Calculated properties

Compound; Space group; System; Method; Remark; E_form [eV]
Zr3InC; Pm-3m; neutral B interstitial, 40-atom cell, from the pure elements; PET-MAD-S 1.6 (machine-learned potential); -; 0.46
Al₅CoHf; P4/mmm; neutral vacant Al site (11-fold site), 28 atoms per supercell, pure elements as reference; TM; doubtful: it includes the strain energy of another functional's geometry; 2.28
MgO₆WZn₂; R3; neutral vacant Mg site, 40 atoms per supercell, pure elements as reference; r²SCAN; doubtful: it includes the strain energy of another functional's geometry; 9.01
PdPtRuTa; Pmmm; neutral vacant Ta site, 32 atoms per supercell, pure elements as reference; PBEsol; -; 4.04
AgRh₂Sc₃; P4/mmm; neutral vacant Rh site, 24 atoms per supercell, pure elements as reference; BLYP; doubtful: it includes the strain energy of another functional's geometry; 2.20
AuCu₄; Immm; neutral vacant Cu site (next to 4 Au and 8 Cu), supercell size: 35 atoms, chemical potential limit: Cu-rich; optB88-vdW; doubtful: it includes the strain energy of another functional's geometry; 0.48
Al₂Ni₃Pt₄; C2/m; neutral vacant Ni site (next to 4 Al and 8 Pt), 36 atoms per supercell, pure elements as reference; PBEsol; -; 0.61
Hf₂InN₆Sc₃; Pm; neutral vacant Hf site (site 2 of 2), 24 atoms per supercell, pure elements as reference; PBEsol; -; 4.38